First-principles data

DD-r²SCAN gives a complex of a nitrogen dopant on an oxygen site and a calcium dopant on a zirconium site (NO–CaZr) in m-zirconium oxide (in its lowest form at each charge) (remark: the supercell may bias an open shell's anisotropy; not checked against measurements) a dΔE_f/dε for (001) in-plane biaxial strain (positive in tension), q = +1, εF = 0 at the VBM of -143 meV/% and a rate of change of formation energy with axial tensile strain, stress applied along [100] only, charge +1, electron chemical potential at the valence band maximum of -84 meV/%.
HSEsol predicts that a complex of interstitial hydrogen and a scandium dopant on a hafnium site (H_i–Sc_Hf) in monoclinic hafnium dioxide (in its lowest form at each charge) (remark: the supercell may bias an open shell's anisotropy; not checked against measurements) has a dΔE_f/dε for (001) in-plane biaxial strain (positive in tension), q = +1, εF = 0 at the VBM of -58 meV/% and a rate of change of formation energy with axial tensile strain, stress applied along [100] only, charge +1, electron chemical potential at the valence band maximum of -9 meV/%.
r2SCAN meta-GGA predicts that a cadmium dopant on a tin site (CdSn) in rutile stannic oxide [P42/mnm] (in its lowest form at each charge) (remark: the supercell may bias an open shell's anisotropy; not checked against measurements) has a formation energy sensitivity to equibiaxial tensile strain in the (001) plane for the defect with charge 0, ∂E_form/∂ε of -38 meV/% and a formation energy change per unit tensile strain under [100] uniaxial stress, defect charge 0 of -8 meV/%.
DD-r²SCAN predicts that a complex of interstitial lithium and a calcium dopant on a gallium site (Li_i–Ca_Ga) in monoclinic gallia (in its lowest form at each charge) (remark: the supercell may bias an open shell's anisotropy; not checked against measurements) has a dΔE_f/dε for (001) in-plane biaxial strain (positive in tension), q = +1, εF = 0 at the VBM of -422 meV/% and a rate of change of formation energy with axial tensile strain, stress applied along [100] only, charge +1, electron chemical potential at the valence band maximum of -170 meV/%.
DD-r²SCAN gives a complex of a nitrogen dopant on an oxygen site and a lanthanum dopant on a zirconium site (NO–LaZr) in zirconium orthosilicate [I41/amd] (in its lowest form at each charge) (remark: the spin is unsure; the supercell may bias an open shell's anisotropy; not checked against measurements) a formation energy sensitivity to equibiaxial tensile strain in the (001) plane for the defect with charge 0, ∂E_form/∂ε of -409 meV/%, a lowest slope of formation energy vs. tensile strain among defect orientations, uniaxial stress along [100], charge 0 of -231 meV/% and a strain sensitivity of the defect formation energy under [100] uniaxial tensile stress, signed maximum over orientations (q = 0) of -158 meV/%.
HSE06 hybrid DFT gives a complex of interstitial sodium and a sulfur dopant on an oxygen site (Na_i–S_O) in alpha-quartz silicon dioxide (in its lowest form at each charge) (remark: the supercell may bias an open shell's anisotropy; not checked against measurements) a formation energy sensitivity to equibiaxial tensile strain in the (001) plane for the defect with charge 0, ∂E_form/∂ε of -155 meV/%, a lowest slope of formation energy vs. tensile strain among defect orientations, uniaxial stress along [100], charge 0 of -125 meV/% and a strain sensitivity of the defect formation energy under [100] uniaxial tensile stress, signed maximum over orientations (q = 0) of -39 meV/%.
DD-r²SCAN gives a lanthanum dopant on an aluminum site (LaAl) in sapphire (aluminium oxide) (in its lowest form at each charge) (remark: the supercell may bias an open shell's anisotropy; not checked against measurements) a dΔE_f/dε for (001) in-plane biaxial strain (positive in tension), q = +2, εF = 0 at the VBM of -438 meV/%, a rate of change of the formation energy with uniaxial-stress tensile strain along [100], q = +2, Fermi energy at the valence band edge, lowest value over orientations of -184 meV/% and a max. dE_f/dε over orientations (uniaxial stress ∥ [100], tensile ε > 0, q = +2, EF = E_VBM) of -117 meV/%.
DD-r²SCAN predicts that N on O's site next to P on Si's site in HfSiO4 [I41/amd] (in its lowest form at each charge) (remark: the supercell may bias an open shell's anisotropy; not checked against measurements) has a dΔE_f/dε for (001) in-plane biaxial strain (positive in tension), q = +1, εF = 0 at the VBM of -40 meV/%, a rate of change of the formation energy with uniaxial-stress tensile strain along [100], q = +1, Fermi energy at the valence band edge, lowest value over orientations of -36 meV/% and a max. dE_f/dε over orientations (uniaxial stress ∥ [100], tensile ε > 0, q = +1, EF = E_VBM) of -2 meV/%.